Simulation summary

r2SCAN+rVV10//rev-vdW-DF2 predicts that the reaction RuO(cymene)* → Ru(cymene)* + O* on Ru(10-15) (cymene: p-cymene) (remark: the same calculation in rev-vdW-DF2 missed its lab check; a bond is so stretched that an adsorbate may be little more than its pieces; the barrier may be far too high, as the path may not begin at the reactant's lowest pose) has an intrinsic activation energy of the surface step, from the adsorbed reactant of 0.54 eV.
r2SCAN predicts that an O atom (bonded to 1 In, 2 Ga and 1 Zn; to 2 Ga and 1 Zn without the defect; 3.25 Å from the defect) at an O vacancy (charge +2; the missing O was bonded to 1 In, 2 Ga and 1 Zn; nearest metals In at 2.3 Å, Zn at 2.3 Å, Ga at 2.4 Å, Ga at 2.7 Å and Ga at 2.9 Å) in amorphous InGaZnO<sub>4</sub> (remark: not checked against measurements; a learned potential made the glass; includes a lasting rearrangement of the glass; without the cell's charged background, about 0.2 eV higher per unit of positive charge; with the core hole its sign may differ) has an initial-state ΔBE(O 1s) vs. the O mean in the defect-free film of 0.19 eV and an O 1s binding energy shift without final-state effects, relative to the same atom in the absence of the defect of -0.40 eV.
ωB97M-V/SMD//B3LYP-D4 gives the aqueous cleavage of the Ge-N bond of Ge(OH)3-NHGeH3 (a cluster model of germanium oxynitride) by H3PO4 (3 additional explicit water molecules, 1 M etchant, associative mechanism) (remark: this method missed its lab check) a ΔG‡(25 °C, largest rise from reactants or any earlier minimum) of 44.6 kJ/mol and a log10 of the Eyring rate constant per bond (s⁻¹) at 25 °C and 1 M etchant of 5.0.
HSE06 predicts that Fe on the Si site (Fe<sub>Si</sub>) in alpha-quartz SiO<sub>2</sub> (charge -1, spin 5/2, about C2 symmetry, nucleus: O with 1 Si at 1.58 Å and 1 Fe at 1.83 Å, 1.83 Å from the atom with the most spin, mean of 2 alike) has a ¹⁷O isotropic hyperfine coupling constant of -14.7 MHz, a ¹⁷O anisotropic hfi parameter (A∥ − a)/2 of -1.79 MHz, an oxygen-17 quadrupole coupling constant (QCC) of -3.21 MHz, a η<sub>Q</sub> of 0.46, a N↑ − N↓ in the atom's Voronoi cell of 0.164 electrons and a s contribution to the site's PAW-sphere spin magnetisation of 0.009 electrons.
r2SCAN gives an In atom (bonded to 6 O; 2.82 Å from the defect) at interstitial H (charge +1; as a hydroxyl; nearest metals Ga at 2.4 Å, In at 2.6 Å, In at 2.7 Å, In at 2.8 Å and In at 3.1 Å) in non-crystalline In–Ga–Zn oxide with [In]:[Ga]:[Zn] = 2:1:3 (remark: not checked against measurements; a learned potential made the glass; without the cell's charged background, about 0.2 eV higher per unit of positive charge; with the core hole its sign may differ) an initial-state ΔBE(In 1s) vs. the In mean in the defect-free film of 0.78 eV and an In 1s binding energy shift without final-state effects, relative to the same atom in the absence of the defect of 0.17 eV.
r2SCAN predicts that Si (Fd-3m) (one-dimensional strain normal to (100), laterally clamped) has a true tensile stress at 1.2% strain of 2.00 GPa, a true tensile stress at 3% strain of 4.92 GPa, a true tensile stress at 6% strain of 9.51 GPa, a true tensile stress at 9% strain of 13.8 GPa, a true tensile stress at 12% strain of 17.6 GPa and a true tensile stress at 15% strain of 21.1 GPa.
r2SCAN with HSE06 band edges gives Ni on the Ga site (Ni<sub>Ga</sub>) in beta-Ga<sub>2</sub>O<sub>3</sub> (C2/m) (4i lattice site, nearest-neighbour shell of 6 O atoms, mean separation 2.00 Å) (remark: this method missed its lab check) a most positive thermodynamically stable charge state of 1 e and a q<sub>min</sub> (lowest stable charge state) of -1 e.
scalar-relativistic r2SCAN predicts that an isolated neutral Mg–Cl atom pair (screened-to-unscreened ratio of the internuclear potential, for the lowest state found) (remark: not checked against measurements) has a screening function Φ(R = 0.125 Å) of 0.441, a screening function Φ(R = 0.15 Å) of 0.389, a screening function Φ(R = 0.2 Å) of 0.302, a screening function Φ(R = 0.25 Å) of 0.237, a screening function Φ(R = 0.3 Å) of 0.191 and a screening function Φ(R = 0.35 Å) of 0.159.
ωB97M-V//ωB97X-D3(BJ) gives gaseous Zr(NMe2)(OH)2 (name: (dimethylamido)dihydroxozirconium) (remark: not checked against measurements; more diffuse functions might bind the anion more) an EA_adiab of 0.17 eV and a vertical detachment energy of the anion of 0.20 eV.
ωB97M-V/SMD//B3LYP-D4 with no outer waters predicts that ligand exchange between [SiF<sub>4</sub>(OH)<sub>2</sub>]²⁻ and HF in water (yielding [SiF<sub>5</sub>(OH)]²⁻ + H<sub>2</sub>O) (remark: not checked against measurements, and ωB97M-V/SMD's mean absolute error on binding constants is 8.1 log units) has a base-10 logarithm of the equilibrium constant at 25 °C of 11.8 and a standard Gibbs free energy of reaction at 25 °C of -67.1 kJ/mol.
r2SCAN gives a-In<sub>2</sub>O<sub>3</sub>:H_i (mean over sites, Fermi level at the conduction band minimum, against ½H<sub>2</sub>) (remark: a learned potential made the glass; not checked against measurements; some of its traps are shallow in r2SCAN, and may ionise in a larger cell) a formation energy in charge state -1 of 0.97 eV.
HSE06//r2SCAN+rVV10 predicts that the reaction Cl(g) → Cl(surface) on germanium (100) surface, initially bare with p(2×2) buckled dimers, with 3.1 × 10¹⁴ Cl atoms/cm² adsorbed (A = 1.28 nm² per surface cell) (remark: r2SCAN+rVV10 missed its lab check on metals) has an integral reaction energy at this coverage, averaged from zero coverage of -3.39 eV.
transition-state theory on rev-vdW-DF2//r2SCAN+rVV10 predicts that (cyclopentadienyl)tris(dimethylamido)hafnium adsorbed on a full inhibitor layer of butanoic acid (bound by nPrCOOH + NH2* → C4H7O2* + NH3; 4.3 per nm²) on amorphous Si<sub>3</sub>N<sub>4</sub> with 4.3×10¹⁴ cm⁻² NH<sub>2</sub> and 4.3×10¹⁴ cm⁻² NH (at a gas pressure of 10 Pa, in a 1.16 nm² simulation cell) (remark: not checked against measurements; one patch of a glass that a learned potential made; the slab has a lower form; with estimated vibrations) has a common logarithm of the fraction of sites occupied by the intact molecule at equilibrium at 250 °C, disregarding reactions of -8.6.
LDA gives Hf<sub>0.5</sub>Zr<sub>0.5</sub>O<sub>2</sub>:B (Pca2₁, 6.25% cation-site substitution, 1.56% of O sites vacant for charge balance) (zero external stress, one Hf<sub>15</sub>Zr<sub>15</sub>B<sub>2</sub>O<sub>63</sub> SQS supercell, one domain, index 1 for the long axis and 3 for the polar axis, pointing along P relative to fluorite) (remark: not checked against measurements) a C<sub>11</sub> of 361 GPa, a C<sub>22</sub> of 368 GPa, a C<sub>33</sub> of 380 GPa, a C<sub>23</sub> of 129 GPa, a C<sub>13</sub> of 129 GPa and a C<sub>12</sub> of 139 GPa.
PBEsol ΔSCF on r2SCAN+rVV10 geometries gives a Cl atom (in Cl3Hf; bonded to Hf) of the adsorbed product of the step HfCl4 → HfCl3* + Cl* on pristine Cu<sub>2</sub>O(111) (surface concentration Γ = 0.81 nm⁻²) (remark: its lab check passed, but had no case like this; another termination may be more stable; the surface is metastable, as it has a lower form; the product may have lower forms; less sure, as electrons probably drifted into a level that the hole pulls down) a Cl 2p3/2 core ionization energy (relative to the vacuum level of the surface with no adsorbate, calibrated using one experimental peak) of 203.55 eV.
ωB97M-V//ωB97X-D3(BJ) predicts that the gas-phase dissociation CuClBr⁺ (rearranged) → CuBr⁺ + Cl (remark: not checked against measurements; the double hybrid and the other functionals disagree) has a ΔE of dissociation at 0 K of 1.99 eV.
detailed balance with unit sticking on r2SCAN+rVV10//rev-vdW-DF2 gives Al(EtCp) adsorbed on Al-terminated RuAl(100) (remark: the same calculation in rev-vdW-DF2 missed its lab check on binding energies) a log10 of the desorption rate constant in s⁻¹ at 200 °C of 4.8, a log10 of the desorption rate constant in s⁻¹ at 300 °C of 7.0 and a log10 of the desorption rate constant in s⁻¹ at 400 °C of 8.6.
HSE06 (relaxed in HSE06) gives O interstitial in amorphous In-Ga-O (In:Ga = 3:1) (at a site where it rests at charge 0 as a peroxide ion, with O bonded to In at 2.18 Å, In at 2.20 Å, In at 2.37 Å, and O bonded to Ga at 2.14 Å, In at 2.19 Å, Fermi level at the conduction band minimum, against ½O2) (remark: a learned potential made the glass; not checked against measurements, and a related check on crystals missed; one site in one model) a formation energy in charge state 0 of 1.02 eV and a formation energy in charge state -1 of 1.28 eV.
PBE0-D3(BJ) predicts that the gas-phase reaction AuCl(PF3) → AuCl + PF3 has a R(Au-P_LG) in the reactant, LG = leaving group of 2.162 angstrom, a total Mayer-Wiberg bond order to the leaving ligand of 0.73, a relaxed stretching force constant of the bond being broken of 275 N/m, a Bader fragment charge of the leaving ligand before dissociation of 0.30 e and a vertical electronic dissociation energy (unrelaxed fragments) of 238 kJ/mol.
ωB97X-D3(BJ) gives gaseous GeMe3(CH2tBu)⁺ (doublet, cation of: trimethyl(neopentyl)germane) a length of the shortest bond between central Ge and ligand C of 1.927 angstrom, a largest Ge–C separation between centre and ligand of 2.291 angstrom, a smallest C–Ge–C bond angle of 96 degrees and a widest C–Ge–C angle of 117 degrees.
r2SCAN-D4//ωB97X-D3(BJ) predicts that the gas-phase dissociative ionization e⁻ + SiH2(OMe) → SiH2 + OCH3⁺ (rearranged) + 2 e⁻ (remark: not checked against measurements) has a thermodynamic threshold (T = 0 K) of 11.27 eV.
r2SCAN predicts that interstitial Ni in CaF2 (Fm-3m) has a Bader charge of the Ni atom in charge state +3 of 1.69 e, a Bader charge of the Ni atom in charge state +2 of 1.40 e, a Bader charge of the Ni atom in charge state +1 of 0.79 e, a Bader charge of the Ni atom in charge state 0 of 0.16 e and a Bader charge of the Ni atom in charge state -2 of -0.95 e.
r2SCAN+rVV10 predicts that O<sub>2</sub> on clean Pt(111) (associative (non-dissociative) adsorption at 0.94 nm⁻²) (remark: the program warned about an electronic state) has a substrate deformation energy E<sub>def</sub>,sub of 0.34 eV, an adsorbate distortion energy of 0.88 eV, an adsorbate-slab interaction energy, excluding deformation energies of -1.99 eV, a nonlocal dispersion contribution to the adsorption energy of -0.21 eV, a ΔE<sub>ZPE</sub> on adsorption of 0.05 eV and a highest harmonic ν̃ of the adsorbate of 797 cm^-1.
LDA gives Ce-substituted Pca2₁ ZrO<sub>2</sub>, 12.5% of cation sites ((001) film, 0% biaxial strain, Zr<sub>28</sub>Ce<sub>4</sub>O<sub>64</sub> SQS cell, single domain, axis 1 = long axis, axis 3 ∥ P (fluorite reference)) (remark: not checked against measurements) a d<sub>33</sub>,eff of a clamped film along the film normal of -5.02 pm/V.